[isotropic Eliashberg theory in PBEsol] yttrium gold silicide YAu2Si2 in I4/mmm, #139: isotropic Migdal–Eliashberg critical temperature = 0.0 K
[HSE06 hybrid DFT] cadmium platinum oxide CdPt3O6 in Cmmm, #65 (remark: without LO-TO splitting): highest phonon wavenumber at q = 0 (without LO–TO splitting) = 729 cm^-1
[HSE06+D3] SnSe2 in P21/c: calculated minimum direct band gap = 2.10 eV, D_calc = 5.16 g/cm³, ΔE vs. competing phases = 109 meV atom⁻¹ [observed: SnSe2 (CdI2 type, P-3m1): smallest direct gap 1.62 eV (single crystal, 300 K, forbidden direct transitions, optical absorption edge); SnSe2 (trigonal, P-3m1): density 6.01 g/cm³]
[r2SCAN meta-GGA] Li2CaSiO4 in I-42m: εs = 9.2
[r2SCAN+rVV10] intermetallic Na4PbBi3(100) surface in Pmma, #51: E_surf = 0.42 J m⁻²
[Boltzmann equation in r2SCAN+rVV10] Cu2SiTe3 in Cc: max-to-min anisotropy ratio of the phonon thermal conductivity at 300 K from r²SCAN BTE calculations = 1.07, lowest principal lattice thermal conductivity at 300 K from the phonon Boltzmann equation with r2SCAN force constants = 6.78 W/mK, mean relative spectral width of the phonon modes at 300 K from Boltzmann transport theory at the r²SCAN level = 1.20 %, average lattice thermal conductivity at 300 K (r2SCAN+rVV10) = 7 W/mK
[r2SCANh] Tl2HgSiSe4 in I-42m, #121: mean atomic volume = 27.6 Å³ per atom
[r2SCAN+rVV10] cadmium beryllium sulfide Cd4BeS5 in I-4, #82, (210) surface: E_surf = 0.60 J m⁻²
[r2SCAN+rVV10] Bi2SbTe3 in P-3m1: B0 = 32 GPa
[r2SCAN's bands fitted to HSE06's (with spin-orbit coupling)] AgCuHgSiTe4 in I-4, #82: input bandgap (HSE06+SOC) = 0.90 eV
[r2SCAN meta-GGA] Nb2Ru6B in Fm-3m: D_calc = 10.81 g/cm³, ΔE vs. competing phases = 6 meV atom⁻¹, cohesive energy per atom = 6.64 eV/atom, N(EF) = 0.67 per eV per atom
[optB86b-vdW] Tb in P63/mmc: D_calc = 8.64 g/cm³, ΔE vs. competing phases = -11 meV atom⁻¹, N(EF) = 1.32 per eV per atom [observed: Tb (α, P63/mmc): density 8229 kg/m³ (298.15 K)]
[r2SCAN meta-GGA] intermetallic LaMg2Bi2(0001) surface in P-3m1, #164: E_surf = 0.49 J m⁻²
[r2SCAN meta-GGA] scandium nickel germanide ScNiGe in Pnma, #62: net magnetic moment μ = 0.00 μ_B/atom
[rev-vdW-DF2] AgAsSe2 in R-3m, #166: D_calc = 6.61 g/cm³, ΔE vs. competing phases = 13 meV atom⁻¹, N(EF) = 0.12 per eV per atom
[r2SCAN meta-GGA] Y2Ir3Si in R-3m, (11-23) surface: E_surf = 1.77 J m⁻²